Computed values

(0001) surface of α-quartz SiO2 with 9.7 geminal silanols per nm², after 9.7 OH/nm² have been substituted by Cl, one impact of a neutral 50 eV Ar atom, θ = 0°, impact point 0.1 Å from the uppermost Si atom, impact parameter 1.31 Å to an Cl at +1.5 Å and 0.10 Å to an Si at 0 Å relative to the top, T_s = 0 K, depth positive below the highest host atom, negative above by r²SCAN molecular dynamics (remark: one trajectory, not a mean) => change in potential energy ΔU at t = 28.1 fs 17.83 eV, change in potential energy ΔU at t = 30.6 fs 18.36 eV, change in potential energy ΔU at t = 51.4 fs 24.14 eV, change in potential energy ΔU at t = 96.8 fs 27.93 eV, change in potential energy ΔU at t = 119.3 fs 26.06 eV, change in potential energy ΔU at t = 166.5 fs 23.53 eV
surface formed when 13.5 Br atoms per nm² are added to clean Si(100) with p(2×2) dimer buckling, recoil ejection of Br from the surface, 5.369 eV Br recoil perpendicular to and away from the surface, outermost site, 1 Br–Si surface bond, cell area 1.18 nm², 0 K, one run by r²SCAN molecular dynamics => change in potential energy ΔU at t = 15.6 fs 0.84 eV, change in potential energy ΔU at t = 33.2 fs 1.89 eV, change in potential energy ΔU at t = 50.58 fs 2.73 eV, change in potential energy ΔU at t = 78.3 fs 3.65 eV, change in potential energy ΔU at t = 110.1 fs 4.10 eV, change in potential energy ΔU at t = 157.79 fs 3.90 eV
a-InGaZnO4 with each replaced O exchanged for 2 Br, 0.9 per nm², starting from the bare surface, recoil ejection of ZnBr from the surface, single trajectory, E_recoil = 12.58 eV, ZnBr with its bridging ligands kicked collectively along the outward normal, 2 Zn–O + 1 Zn–Br + 1 Br–Zn bonds to the surface, Zn depth 1.53 Å below the top atom, cell area 1.16 nm², 0 K by r²SCAN molecular dynamics (remark: a learned potential made the glass) => change in potential energy ΔU at t = 14.11 fs 0.75 eV, change in potential energy ΔU at t = 25.51 fs 1.58 eV, change in potential energy ΔU at t = 39.84 fs 2.60 eV, change in potential energy ΔU at t = 55.27 fs 3.49 eV, change in potential energy ΔU at t = 71.54 fs 4.25 eV, change in potential energy ΔU at t = 88.47 fs 4.69 eV
fluorinated monoclinic HfO2(001), with 7.6 bridging F per nm², recoil ejection of HfF2 from the surface, kick along the outward normal to the group HfF2 as a whole with ligands that it shared with its neighbours, which has 4 Hf-O and 2 F-Hf bonds to the surface and whose Hf lies 1.13 Å below the highest atom, 1.06 nm² cell at 0 K, one trajectory after a recoil of 15.49 eV by r²SCAN molecular dynamics (remark: may be off, as the trajectory didn't conserve energy well) => change in potential energy ΔU at t = 171.31 fs 10.55 eV, change in potential energy ΔU at t = 219.21 fs 11.07 eV, change in potential energy ΔU at t = 284.89 fs 10.72 eV
reconstructed a-Al2O3 surface with OH, where F has displaced OH at 5.4 per square nanometre, recoil ejection of AlF from the surface, 21.57 eV outward normal kick, whole AlF moiety with shared ligands, anchored by 3 Al-O and 1 F-Al bonds, Al 2.24 Å below the highest atom, 1.11 nm² cell, 0 K, 1 trajectory by r²SCAN molecular dynamics (remark: a learned potential made the glass) => change in potential energy ΔU at t = 5.72 fs 1.58 eV, change in potential energy ΔU at t = 11.66 fs 3.40 eV, change in potential energy ΔU at t = 16.81 fs 4.81 eV, change in potential energy ΔU at t = 24.27 fs 6.81 eV, change in potential energy ΔU at t = 30.82 fs 8.48 eV, change in potential energy ΔU at t = 39.83 fs 10.56 eV
O/Cu(111) at a coverage of 4.6 atoms/nm², recoil ejection of CuO from the surface, CuO kicked as a unit along the outward surface normal, shared ligands included, bound by 9 Cu-Cu and 2 O-Cu bonds, Cu 1.10 Å below the topmost atom, 0.66 nm² supercell, T = 0 K, one 7.869 eV recoil trajectory by r²SCAN molecular dynamics => change in potential energy ΔU at t = 128.42 fs 5.99 eV, change in potential energy ΔU at t = 180.31 fs 6.36 eV